DFT results

| Compound | Symmetry | System | Method | Remark | Result |
|---|---|---|---|---|---|
| alpha-quartz SiO<sub>2</sub> | P3<sub>2</sub>21, #154 | C<sub>O</sub>–Cu<sub>i</sub> center, net spin 2 μB at charge +1 and 1 μB at charge 0 | DD-r2SCAN | the spin is unsure; such values missed their lab check | E(q = +1, R<sub>eq</sub> of q = 0) − E(q = +1, R<sub>eq</sub> of q = +1) 1.11 eV; E(q = 0, R<sub>eq</sub> of q = +1) − E(q = 0, R<sub>eq</sub> of q = 0) 1.46 eV |
| β-Si<sub>3</sub>N<sub>4</sub> | - | B<sub>Si</sub>–C<sub>Si</sub> center, net spin 1 μB at charge 0 and 0 μB at charge -1, in a metastable form at charge -1 | r2SCAN | the pair isn't bound at some charges; from an extrapolated curve; such values missed their lab check | E(q = 0, R<sub>eq</sub> of q = -1) − E(q = 0, R<sub>eq</sub> of q = 0) 0.75 eV; Huang–Rhys factor on the q = 0 potential energy surface, starting from the q = -1 structure 11 |
| rutile SnO2 | P42/mnm | N on O's site, net spin 1 μB at charge 0 and 0 μB at charge -1 | DD-r2SCAN | such values missed their lab check | E(q = 0, R<sub>eq</sub> of q = -1) − E(q = 0, R<sub>eq</sub> of q = 0) 1.07 eV; Huang–Rhys factor on the q = 0 potential energy surface, starting from the q = -1 structure 28; 1D effective phonon energy ħΩ, charge 0, 0/-1 CCD 33 meV; E(q = -1, R<sub>eq</sub> of q = 0) − E(q = -1, R<sub>eq</sub> of q = -1) 1.07 eV; Huang–Rhys factor on the q = -1 potential energy surface, starting from the q = 0 structure 26; 1D effective phonon energy ħΩ, charge -1, 0/-1 CCD 35 meV |
| beta-Ga2O3 | C2/m | Os on Ga's site, on the Ga site with 6 O neighbours at a mean 2.00 Å, net spin 2 μB at charge +1 and 1 μB at charge 0 | r2SCAN | such values missed their lab check | E(q = +1, R<sub>eq</sub> of q = 0) − E(q = +1, R<sub>eq</sub> of q = +1) 0.76 eV; Huang–Rhys factor on the q = +1 potential energy surface, starting from the q = 0 structure 13; 1D effective phonon energy ħΩ, charge +1, +1/0 CCD 50 meV; E(q = 0, R<sub>eq</sub> of q = +1) − E(q = 0, R<sub>eq</sub> of q = 0) 0.72 eV; Huang–Rhys factor on the q = 0 potential energy surface, starting from the q = +1 structure 13; 1D effective phonon energy ħΩ, charge 0, +1/0 CCD 49 meV |
| wurtzite GaN | P6<sub>3</sub>mc, #186 | Fe<sub>Ga</sub>–N<sub>i</sub> center, net spin 3 μB at charge +1 and 4 μB at charge 0, in a metastable form at charge +1 | DD-r2SCAN | may be a broken-symmetry spin state; such values missed their lab check | E(q = +1, R<sub>eq</sub> of q = 0) − E(q = +1, R<sub>eq</sub> of q = +1) 0.67 eV; Huang–Rhys factor on the q = +1 potential energy surface, starting from the q = 0 structure 13; 1D effective phonon energy ħΩ, charge +1, +1/0 CCD 45 meV; E(q = 0, R<sub>eq</sub> of q = +1) − E(q = 0, R<sub>eq</sub> of q = 0) 0.70 eV; Huang–Rhys factor on the q = 0 potential energy surface, starting from the q = +1 structure 13; 1D effective phonon energy ħΩ, charge 0, +1/0 CCD 48 meV |
| m-HfO<sub>2</sub> | - | Nb<sub>Hf</sub>–Si<sub>Hf</sub> center, net spin 1 μB at charge 0 and 2 μB at charge -1, in a metastable form at charge 0 | HISS | such values missed their lab check | E(q = 0, R<sub>eq</sub> of q = -1) − E(q = 0, R<sub>eq</sub> of q = 0) 0.99 eV; Huang–Rhys factor on the q = 0 potential energy surface, starting from the q = -1 structure 17; 1D effective phonon energy ħΩ, charge 0, 0/-1 CCD 54 meV; E(q = -1, R<sub>eq</sub> of q = 0) − E(q = -1, R<sub>eq</sub> of q = -1) 0.98 eV; Huang–Rhys factor on the q = -1 potential energy surface, starting from the q = 0 structure 17; 1D effective phonon energy ħΩ, charge -1, 0/-1 CCD 52 meV |
| monoclinic ZrO<sub>2</sub> | - | Pd<sub>Zr</sub> center, net spin 2 μB at charge +2 and 1 μB at charge +1, in a metastable form at charge +2 | DD-r2SCAN | the same atoms are lower as another defect; from an extrapolated curve; such values missed their lab check | E(q = +2, R<sub>eq</sub> of q = +1) − E(q = +2, R<sub>eq</sub> of q = +2) 1.00 eV; Huang–Rhys factor on the q = +2 potential energy surface, starting from the q = +1 structure 26 |
| alpha-Al<sub>2</sub>O<sub>3</sub> | - | Ga<sub>Al</sub>–H<sub>i</sub> center, net spin 1 μB at charge -2 and 0 μB at charge -3, in a metastable form at charge -2 | HISS | it has rearranged away from the named sites; the pair isn't bound at some charges; such values missed their lab check | E(q = -2, R<sub>eq</sub> of q = -3) − E(q = -2, R<sub>eq</sub> of q = -2) 1.97 eV; Huang–Rhys factor on the q = -2 potential energy surface, starting from the q = -3 structure 33; 1D effective phonon energy ħΩ, charge -2, -2/-3 CCD 54 meV; E(q = -3, R<sub>eq</sub> of q = -2) − E(q = -3, R<sub>eq</sub> of q = -3) 1.98 eV; Huang–Rhys factor on the q = -3 potential energy surface, starting from the q = -2 structure 30; 1D effective phonon energy ħΩ, charge -3, -2/-3 CCD 61 meV |
| periclase (MgO) | - | H<sub>i</sub> center, net spin 1 μB at charge 0 and 0 μB at charge -1 | HSE06 | one charge is never the lowest (negative U); such values missed their lab check | E(q = 0, R<sub>eq</sub> of q = -1) − E(q = 0, R<sub>eq</sub> of q = 0) 1.83 eV; Huang–Rhys factor on the q = 0 potential energy surface, starting from the q = -1 structure 28; 1D effective phonon energy ħΩ, charge 0, 0/-1 CCD 61 meV; E(q = -1, R<sub>eq</sub> of q = 0) − E(q = -1, R<sub>eq</sub> of q = -1) 2.04 eV; Huang–Rhys factor on the q = -1 potential energy surface, starting from the q = 0 structure 29; 1D effective phonon energy ħΩ, charge -1, 0/-1 CCD 66 meV |
| wurtzite ZnO | - | Bi<sub>Zn</sub> center, net spin 1 μB at charge +2 and 0 μB at charge +1 | HISS | such values missed their lab check | E(q = +2, R<sub>eq</sub> of q = +1) − E(q = +2, R<sub>eq</sub> of q = +2) 0.78 eV; Huang–Rhys factor on the q = +2 potential energy surface, starting from the q = +1 structure 16; 1D effective phonon energy ħΩ, charge +2, +2/+1 CCD 44 meV; E(q = +1, R<sub>eq</sub> of q = +2) − E(q = +1, R<sub>eq</sub> of q = +1) 0.85 eV; Huang–Rhys factor on the q = +1 potential energy surface, starting from the q = +2 structure 17; 1D effective phonon energy ħΩ, charge +1, +2/+1 CCD 44 meV |
| Si-I | - | As<sub>Si</sub>–Si<sub>i</sub> center, net spin 1 μB at charge +2 and 0 μB at charge +1, in a metastable form at charge +1 | r2SCAN | one charge is never the lowest (negative U); it has rearranged away from the named sites; the pair isn't bound at some charges; such values missed their lab check | E(q = +2, R<sub>eq</sub> of q = +1) − E(q = +2, R<sub>eq</sub> of q = +2) 0.27 eV; Huang–Rhys factor on the q = +2 potential energy surface, starting from the q = +1 structure 14; 1D effective phonon energy ħΩ, charge +2, +2/+1 CCD 19 meV; E(q = +1, R<sub>eq</sub> of q = +2) − E(q = +1, R<sub>eq</sub> of q = +1) 0.18 eV; Huang–Rhys factor on the q = +1 potential energy surface, starting from the q = +2 structure 13; 1D effective phonon energy ħΩ, charge +1, +2/+1 CCD 14 meV |
| monoclinic InGaZnO<sub>4</sub> | P2/m, #10 | N<sub>O</sub>–V<sub>Zn</sub> center, with its cations ordered, on the O site with 3 In + 1 Zn neighbours at a mean 2.12 Å, and after taking an electron on the O site with 2 Ga + 2 Zn neighbours at a mean 1.99 Å, net spin 0 μB at charge +3 and 1 μB at charge +2 | HSE06 | it has rearranged away from the named sites; the same atoms are lower as another defect; from an extrapolated curve; such values missed their lab check | E(q = +2, R<sub>eq</sub> of q = +3) − E(q = +2, R<sub>eq</sub> of q = +2) 1.53 eV; Huang–Rhys factor on the q = +2 potential energy surface, starting from the q = +3 structure 40 |